{"formula": "missing O atom near the interface of amorphous Al2O3 with amorphous InGa3Zn2O8", "case": "0.3 Å from interface 1 in a-InGa3Zn2O8, coordinated by 1 Al, 1 Ga and 1 Zn", "xc": "hybrid DFT (HSE06)", "remark": "one site in one model; this method missed its lab check", "Fermi contact coupling of 69Ga at the atom carrying the most spin, charge state +1 [MHz]": 1178.4}
{"formula": "V_O near the interfaces of SiO2 on polar-terminated GaN", "case": "1.2 Å inside the a-SiO2 layer, measured from interface 1 with the Ga-face (0001) of GaN, site bonded to 1 Ga atoms and 1 Si atoms", "xc": "hybrid DFT (HSE06)", "remark": "one site in one model; this method missed its lab check", "Fermi contact coupling of 69Ga at the atom carrying the most spin, charge state +1 [MHz]": 3402.6}
{"formula": "missing O atom near the interface of amorphous Al2O3 with amorphous InGaZnO4", "case": "0.2 Å from interface 1 in a-InGaZnO4, coordinated by 1 Al, 1 Ga and 1 Zn", "xc": "hybrid DFT (HSE06)", "remark": "one site in one model; this method missed its lab check", "Fermi contact coupling of 69Ga at the atom carrying the most spin, charge state +1 [MHz]": 2011.7}
{"formula": "missing O atom near the interface of amorphous HfO2 with amorphous In3GaZn2O8", "case": "6.6 Å from interface 2 in a-In3GaZn2O8, coordinated by 1 Ga, 1 In and 1 Zn", "xc": "hybrid DFT (HSE06)", "remark": "one site in one model; the defect moves or rebonds away from this site; this method missed its lab check", "Fermi contact coupling of 69Ga at the atom carrying the most spin, charge state +1 [MHz]": 1370.9}